Simulation summary

| formula | space group | system | functional | remark | result |
|---|---|---|---|---|---|
| hexagonal-diamond Ge | P6₃/mmc | neutral lattice vacancy, 48-atom supercell | DFT (PBEsol) | - | average displacement of first-nearest-neighbor atoms away from the defect site -0.432 angstrom; greatest distance moved by any host atom 0.490 angstrom |
| WMoSe₄ | P6̄m2 | neutral molybdenum antisite on the selenium site (next to 3 W), 24-atom supercell | rev-vdW-DF2 | - | average displacement of first-nearest-neighbor atoms away from the defect site -0.095 angstrom; greatest distance moved by any host atom 0.095 angstrom |
| In₂Ga₂P₃As | R3m | neutral indium antisite on the gallium site (next to 1 As and 3 P), 32-atom supercell | r2SCAN meta-GGA | - | average displacement of first-nearest-neighbor atoms away from the defect site 0.117 angstrom; greatest distance moved by any host atom 0.161 angstrom |
| CdZnTe₂ | P3m1 | neutral zinc vacancy, 36-atom supercell | DFT (PBE) | - | average displacement of first-nearest-neighbor atoms away from the defect site -0.093 angstrom; greatest distance moved by any host atom 0.315 angstrom |
| MgZnO₂ | P3m1 | neutral zinc vacancy (site 2 of 3), 36-atom supercell | DFT (PBEsol) | - | average displacement of first-nearest-neighbor atoms away from the defect site 0.219 angstrom; greatest distance moved by any host atom 0.243 angstrom |
| BeTiCTe | R3m | neutral tellurium vacancy, 28-atom supercell | DFT (PBEsol) | - | average displacement of first-nearest-neighbor atoms away from the defect site 0.127 angstrom; greatest distance moved by any host atom 0.359 angstrom |
| P2-NaCoO₂ | P6₃/mmc | neutral sodium vacancy, 32-atom supercell | DFT (PBEsol) | - | average displacement of first-nearest-neighbor atoms away from the defect site 0.044 angstrom; greatest distance moved by any host atom 0.050 angstrom |
| YNbO₄ | P2/c | neutral yttrium antisite on the niobium site, 24-atom supercell | DFT (PBE) | - | average displacement of first-nearest-neighbor atoms away from the defect site 0.252 angstrom; greatest distance moved by any host atom 0.336 angstrom |
| CdHgSe2 | P1 | neutral Se vacancy (site 4 of 6), 24-atom cell | DFT (PBEsol) | - | average displacement of first-nearest-neighbor atoms away from the defect site -0.088 angstrom; greatest distance moved by any host atom 1.584 angstrom |
| WMoS₃Te | P3m1 | neutral tellurium antisite on the molybdenum site, 24-atom supercell | PBE+D3(BJ) | - | average displacement of first-nearest-neighbor atoms away from the defect site 0.212 angstrom; greatest distance moved by any host atom 0.294 angstrom |
| CuAu-I ordered InGaAs2 | P-4m2 | neutral Ga vacancy, 32-atom cell | DFT (PBEsol) | - | average displacement of first-nearest-neighbor atoms away from the defect site -0.303 angstrom; greatest distance moved by any host atom 0.316 angstrom |
| MgPbI4 | P-3m1 | neutral Mg vacancy, 24-atom cell | PBE+D3(BJ) | - | average displacement of first-nearest-neighbor atoms away from the defect site 0.051 angstrom; greatest distance moved by any host atom 0.093 angstrom |
| Ge₃Si₇ | R3m | neutral silicon vacancy (site 4 of 7), 40-atom supercell | DFT (PBEsol) | - | average displacement of first-nearest-neighbor atoms away from the defect site -0.520 angstrom; greatest distance moved by any host atom 1.527 angstrom |
| Al2PAs | R3m | neutral P vacancy, under +1.2% of biaxial strain in the (0001) plane ({111} on the underlying cubic axes), 28-atom cell | DFT (PBEsol) | - | average displacement of first-nearest-neighbor atoms away from the defect site -0.159 angstrom; greatest distance moved by any host atom 0.581 angstrom |
| Li₃Mg₂ | P1̄ | neutral lithium vacancy (next to 10 Li and 4 Mg), 35-atom supercell | DFT (PBE) | - | average displacement of first-nearest-neighbor atoms away from the defect site -0.049 angstrom; greatest distance moved by any host atom 0.289 angstrom |
| In₄AlPAs₄ | Cm | neutral arsenic vacancy (site 2 of 4), 30-atom supercell | DFT (PBE) | - | average displacement of first-nearest-neighbor atoms away from the defect site -0.295 angstrom; greatest distance moved by any host atom 0.438 angstrom |
| In3AlPAs3 | P3m1 | neutral Al-on-P antisite, 32-atom cell | DFT (PBEsol) | - | average displacement of first-nearest-neighbor atoms away from the defect site 0.108 angstrom; greatest distance moved by any host atom 0.224 angstrom |
| CoPd | R3̄m | neutral cobalt vacancy, 32-atom supercell | DFT (PBEsol) | - | average displacement of first-nearest-neighbor atoms away from the defect site 0.014 angstrom; greatest distance moved by any host atom 0.078 angstrom |
| ZrTiO₄ | Pnc2 | neutral titanium vacancy, 24-atom supercell | DFT (PBEsol) | - | average displacement of first-nearest-neighbor atoms away from the defect site 0.324 angstrom; greatest distance moved by any host atom 0.600 angstrom |
| Ni2MnIn | Fm-3m | neutral In-on-Ni antisite, 32-atom cell | DFT (PBE) | - | average displacement of first-nearest-neighbor atoms away from the defect site 0.127 angstrom; greatest distance moved by any host atom 0.141 angstrom |
| Ge₃Si₃N₈ | C2 | neutral nitrogen vacancy (site 3 of 4), 28-atom supercell | DFT (PBEsol) | - | average displacement of first-nearest-neighbor atoms away from the defect site -0.056 angstrom; greatest distance moved by any host atom 0.285 angstrom |
| TiNbCuAl₅ | P4/mmm | neutral aluminum antisite on the titanium site, 32-atom supercell | r2SCAN meta-GGA | - | average displacement of first-nearest-neighbor atoms away from the defect site 0.019 angstrom; greatest distance moved by any host atom 0.062 angstrom |
| WMoTe₄ | Pmma | neutral tungsten vacancy, 24-atom supercell | rev-vdW-DF2 | - | average displacement of first-nearest-neighbor atoms away from the defect site -0.075 angstrom; greatest distance moved by any host atom 0.110 angstrom |
| ZrTiGe₂ | Pmma | neutral germanium antisite on the zirconium site, 32-atom supercell | DFT (PBEsol) | - | average displacement of first-nearest-neighbor atoms away from the defect site -0.020 angstrom; greatest distance moved by any host atom 0.309 angstrom |
| GaAlO₃ | R3m | neutral gallium vacancy (6-fold site), 40-atom supercell | DFT (PBEsol) | - | average displacement of first-nearest-neighbor atoms away from the defect site 0.206 angstrom; greatest distance moved by any host atom 0.590 angstrom |
| GaBAs₂ | R3m | neutral arsenic antisite on the boron site, 28-atom supercell | r2SCAN meta-GGA | - | average displacement of first-nearest-neighbor atoms away from the defect site 0.353 angstrom; greatest distance moved by any host atom 0.439 angstrom |
| SnSiO₄ | Pc | neutral tin vacancy, 24-atom supercell | r2SCAN meta-GGA | - | average displacement of first-nearest-neighbor atoms away from the defect site 0.144 angstrom; greatest distance moved by any host atom 1.283 angstrom |
| TiTaSi4 | F222 | neutral Ti vacancy, 48-atom cell | r2SCAN meta-GGA | doubtful: the result may have an error that comes from the set-up or the analysis | average displacement of first-nearest-neighbor atoms away from the defect site -0.038 angstrom |
| Ga₅P₃AsSb | Cm | neutral gallium vacancy (site 5 of 5), 30-atom supercell | r2SCAN meta-GGA | - | average displacement of first-nearest-neighbor atoms away from the defect site -0.515 angstrom; greatest distance moved by any host atom 2.113 angstrom |
| Ge₄STe₃ | Pm | neutral germanium vacancy (site 3 of 4), 32-atom supercell | r2SCAN meta-GGA | - | average displacement of first-nearest-neighbor atoms away from the defect site 0.019 angstrom; greatest distance moved by any host atom 0.365 angstrom |
| TiMo₃S₄Se₄ | Pmm2 | neutral molybdenum vacancy (site 1 of 3), 24-atom supercell | r2SCAN+rVV10 | - | average displacement of first-nearest-neighbor atoms away from the defect site 0.100 angstrom; greatest distance moved by any host atom 1.029 angstrom |
| Sn₂Si₃C₅ | R3m | neutral silicon vacancy (site 3 of 3), 30-atom supercell | DFT (PBEsol) | - | average displacement of first-nearest-neighbor atoms away from the defect site 0.390 angstrom; greatest distance moved by any host atom 0.461 angstrom |